1. MnInSi in P21, No. 4: r²SCAN E_form -0.2 eV per atom
2. RuRe2O6 in Pbcn, No. 60: r²SCAN (remark: the magnetic order is undecided) magnetic moment 0.1 μB per atom